Formula  Symmetry  Functional  Result  experiment
Ba₂Co₂As₂N  P1̄, #2  DFT (r2SCAN)  mean Bader basin volume (Ba) 26.0 Å³; mean Bader basin volume (Co) 13.8 Å³; mean Bader basin volume (As) 27.8 Å³; mean Bader basin volume (N) 14.0 Å³  -
V₂OF₅  P1, #1  hybrid DFT (HSE06)  theoretical band gap 2.8 eV  -
RbAcTiS4  P21/m  hybrid DFT (HSE06)  theoretical band gap 3.2 eV  -
C₁₃H₁₁N₃O  P1̄, #2  r²SCAN+rVV10  elastic constant (C45) -5.0 GPa; elastic constant (C46) 4.2 GPa; elastic constant (C56) -2.2 GPa  -
lanthanum gold aluminum germanide (La₃AuAl₃Ge₂)  P6̄2m, #189  DFT (r2SCAN)  mean Bader charge (La) 1.36 e; mean Bader charge (Au) -2.53 e; mean Bader charge (Al) 0.54 e; mean Bader charge (Ge) -1.59 e  -
lanthanum nickel antimonide (LaNi₂Sb₂)  C2/m, #12  DFT (r2SCAN)  resistivity times mean free path along worst axis 20.0 ×10⁻¹⁶ Ω m²  -
intermetallic MgNi₂Zn₂  P4/mbm, #127  DFT (r2SCAN)  quadrupole coupling size (Ni) 5.45 MHz; highest NQR line (Ni) 2.75 MHz; field gradient Vzz (Zn) -3.26 ×10²¹ V/m²; field gradient's asymmetry (Zn) 0.14; quadrupole coupling size (Zn) 9.61 MHz; highest NQR line (Zn) 2.87 MHz  -
barium calcium copper fluoride (BaCaCuF₇)  P2₁/c, #14  DFT (r2SCAN)  shear modulus 24.5 GPa; Young's modulus 64.7 GPa; Poisson ratio 0.32; density 4.45 g/cm³; hydrostatic bulk modulus 58.9 GPa; universal anisotropy index 0.84  -
BeZnGe₂As₄  I4̄2m, #121  DFT (r2SCAN)  quadrupole coupling size (Zn) 2.30 MHz; highest NQR line (Zn) 0.689 MHz; field gradient Vzz (Ge) -0.44 ×10²¹ V/m²; field gradient's asymmetry (Ge) 0.00; quadrupole coupling size (Ge) 2.07 MHz; highest NQR line (Ge) 0.346 MHz  -
SrCu2GeP  I4mm  DFT (r2SCAN)  field gradient Vzz (Sr) 0.17 ×10²¹ V/m²; field gradient's asymmetry (Sr) 0.00; quadrupole coupling size (Sr) 1.27 MHz; highest NQR line (Sr) 0.211 MHz; field gradient Vzz (Cu) 0.97 ×10²¹ V/m²; field gradient's asymmetry (Cu) 0.42  -
cadmium sulfide (CdS)  I4/m, #87  r²SCAN+rVV10  energy above hull 136 meV/atom; cohesive energy 2.85 eV/atom; density 4.02 g/cm³  CdS (phase not stated): cohesive energy 128 kcal/mol, or 2.78 eV per atom (atomization energy per formula unit), density 4.82 g/cm³ (single crystal, hexagonal, class 6mm)
CaMgIn  P-62m  DFT (r2SCAN)  electrons per atom (filled shells, In 5s) 1.6; band centre from the Fermi level (filled shells, In 5s) -5.36 eV; electrons per atom (filled shells, In 5p) 3.6; band centre from the Fermi level (filled shells, In 5p) -1.49 eV  -
manganese iron oxide (Mn₃FeO₈)  P6₃mc, #186  r²SCAN+U  net moment 0.3 μB/atom  -
Ba₂TaO₃N  Cmcm, #63  DFT (r2SCAN)  electron density of states mass 1.1 m_e; effective density of conduction states at 300 K 3e+19 per cm³; distance to the next conduction band 0.98 eV; hole mass 0.58 m_e; hole density of states mass 1.8 m_e; effective density of valence states at 300 K 5.9e+19 per cm³  -
intermetallic Ca₄PdCu₃  Pmm2, #25  DFT (r2SCAN)  colour CIELAB (L*) 83; colour CIELAB (a*) -2; colour CIELAB (b*) 12; colour CIELAB (C*) 12  -
Y3Bi2Sb  P-3m1  r²SCAN+rVV10  quadrupole coupling size (Sb) 6.73 MHz; highest NQR line (Sb) 2.02 MHz  -